hexagonal Laves phase Be<sub>2</sub>Mo
functional: DFT-r2SCAN
colour CIELAB (L*): 81
colour CIELAB (a*): 3
colour CIELAB (b*): 0.00
colour CIELAB (C*): 3

tetragonal CaGaGePd<sub>2</sub> [#129]
functional: DFT-r2SCAN
colour CIELAB (L*): 86
colour CIELAB (a*): -3
colour CIELAB (b*): 13
colour CIELAB (C*): 13

rhombohedral Pd<sub>4</sub>ScYZn<sub>2</sub> [#166]
functional: DFT-r2SCAN
colour CIELAB (L*): 74
colour CIELAB (a*): 0.00
colour CIELAB (b*): 12
colour CIELAB (C*): 12

rhombohedral As<sub>3</sub>CS<sub>3</sub>Y<sub>8</sub> [#166]
functional: DFT-r2SCAN
colour CIELAB (L*): 56
colour CIELAB (a*): -5
colour CIELAB (b*): -6
colour CIELAB (C*): 8

AmZnPO [R-3m]
functional: DFT-r2SCAN
colour CIELAB (L*): 56
colour CIELAB (a*): 3
colour CIELAB (b*): -7
colour CIELAB (C*): 7

RhIr [C2/m]
functional: DFT-r2SCAN
colour CIELAB (L*): 88
colour CIELAB (a*): -2
colour CIELAB (b*): 2
colour CIELAB (C*): 2

orthorhombic Ga<sub>2</sub>Pd<sub>5</sub> [#62]
functional: DFT-r2SCAN
colour CIELAB (L*): 82
colour CIELAB (a*): 0.00
colour CIELAB (b*): 3
colour CIELAB (C*): 3

hexagonal As<sub>2</sub>MnTi<sub>6</sub> [#189]
functional: DFT-r2SCAN
colour CIELAB (L*): 78
colour CIELAB (a*): 3
colour CIELAB (b*): 4
colour CIELAB (C*): 5

orthorhombic AlCuGaIr [#67]
functional: DFT-r2SCAN
colour CIELAB (L*): 76
colour CIELAB (a*): 3
colour CIELAB (b*): 2
colour CIELAB (C*): 4

CaYPtCu [Amm2]
functional: DFT-r2SCAN
colour CIELAB (L*): 77
colour CIELAB (a*): 4
colour CIELAB (b*): 4
colour CIELAB (C*): 6

monoclinic GaScZn<sub>11</sub> [#12]
functional: DFT-r2SCAN
colour CIELAB (L*): 86
colour CIELAB (a*): -1
colour CIELAB (b*): -1
colour CIELAB (C*): 2

Zr2ZnAl [Cmmm]
functional: DFT-r2SCAN
colour CIELAB (L*): 75
colour CIELAB (a*): 2
colour CIELAB (b*): 3
colour CIELAB (C*): 4

tetragonal AgGa<sub>4</sub>In<sub>5</sub> [#123]
functional: DFT-r2SCAN
colour CIELAB (L*): 96
colour CIELAB (a*): 0.00
colour CIELAB (b*): 0.00
colour CIELAB (C*): 0.00

hexagonal Hg<sub>3</sub>Ho [#194]
functional: DFT-r2SCAN
colour CIELAB (L*): 85
colour CIELAB (a*): 3
colour CIELAB (b*): 6
colour CIELAB (C*): 6

TlCuZrTe2S [Cmcm]
functional: r2SCAN+rVV10
colour CIELAB (L*): 70
colour CIELAB (a*): 0.00
colour CIELAB (b*): 2
colour CIELAB (C*): 2

tetragonal Ca<sub>2</sub>Ga<sub>4</sub>SiZn<sub>3</sub> [#115]
functional: DFT-r2SCAN
colour CIELAB (L*): 81
colour CIELAB (a*): -2
colour CIELAB (b*): -2
colour CIELAB (C*): 2

tetragonal Ba<sub>2</sub>Ge<sub>3</sub>Mg<sub>4</sub>Sn [#115]
functional: DFT-r2SCAN
colour CIELAB (L*): 72
colour CIELAB (a*): -2
colour CIELAB (b*): -9
colour CIELAB (C*): 9

monoclinic Pd<sub>2</sub>SeTe<sub>2</sub> [#11]
functional: DFT-r2SCAN
colour CIELAB (L*): 84
colour CIELAB (a*): 0.00
colour CIELAB (b*): 5
colour CIELAB (C*): 5

tetragonal AsPd<sub>4</sub>Sb<sub>3</sub>Sr<sub>2</sub> [#115]
functional: DFT-r2SCAN
colour CIELAB (L*): 78
colour CIELAB (a*): 0.00
colour CIELAB (b*): 34
colour CIELAB (C*): 34

NbNiIr [P63/mmc]
functional: DFT-r2SCAN
colour CIELAB (L*): 78
colour CIELAB (a*): -5
colour CIELAB (b*): -4
colour CIELAB (C*): 6

tetragonal NbPd<sub>2</sub>Zr<sub>3</sub> [#123]
functional: DFT-r2SCAN
colour CIELAB (L*): 82
colour CIELAB (a*): 0.00
colour CIELAB (b*): 8
colour CIELAB (C*): 8

orthorhombic Ge<sub>8</sub>NiY<sub>4</sub> [#25]
functional: DFT-r2SCAN
colour CIELAB (L*): 76
colour CIELAB (a*): 1
colour CIELAB (b*): 2
colour CIELAB (C*): 2

YAuO [P4/nmm]
functional: DFT-r2SCAN
colour CIELAB (L*): 79
colour CIELAB (a*): -4
colour CIELAB (b*): 6
colour CIELAB (C*): 8

tetragonal GeNi<sub>4</sub>P<sub>3</sub>Sr<sub>2</sub> [#99]
functional: DFT-r2SCAN
colour CIELAB (L*): 73
colour CIELAB (a*): 4
colour CIELAB (b*): 15
colour CIELAB (C*): 15

tetragonal In<sub>3</sub>RhZr<sub>12</sub> [#123]
functional: DFT-r2SCAN
colour CIELAB (L*): 81
colour CIELAB (a*): 0.00
colour CIELAB (b*): 5
colour CIELAB (C*): 5

hexagonal BaGaSn [#194]
functional: DFT-r2SCAN
colour CIELAB (L*): 72
colour CIELAB (a*): 1
colour CIELAB (b*): -3
colour CIELAB (C*): 3

rhombohedral BaSr<sub>2</sub>Zn<sub>9</sub> [#166]
functional: DFT-r2SCAN
colour CIELAB (L*): 86
colour CIELAB (a*): 6
colour CIELAB (b*): 6
colour CIELAB (C*): 9

tetragonal HfInPd<sub>14</sub> [#123]
functional: DFT-r2SCAN
colour CIELAB (L*): 81
colour CIELAB (a*): 2
colour CIELAB (b*): 2
colour CIELAB (C*): 3

tetragonal FInNb<sub>4</sub>O<sub>5</sub> [#123]
functional: DFT-r2SCAN
colour CIELAB (L*): 71
colour CIELAB (a*): -3
colour CIELAB (b*): 17
colour CIELAB (C*): 17

tetragonal B<sub>2</sub>CPt<sub>2</sub>Y [#139]
functional: DFT-r2SCAN
colour CIELAB (L*): 68
colour CIELAB (a*): 1
colour CIELAB (b*): -3
colour CIELAB (C*): 4

tetragonal BGa<sub>2</sub>Ru<sub>2</sub>Sr [#123]
functional: DFT-r2SCAN
colour CIELAB (L*): 70
colour CIELAB (a*): -3
colour CIELAB (b*): 3
colour CIELAB (C*): 5

tetragonal PdPtRh<sub>2</sub> [#99]
functional: DFT-r2SCAN
colour CIELAB (L*): 91
colour CIELAB (a*): 0.00
colour CIELAB (b*): 2
colour CIELAB (C*): 2